DFT results

Calculations on monoclinic Cu3AgBr2Cl6 in Cm with r2SCAN+D3(BJ) yield an average distance d_avg from Ag to the 4 nearest atoms of 2.499 Å and an average distance d_avg from Cu to the 4 nearest atoms of 2.310 Å.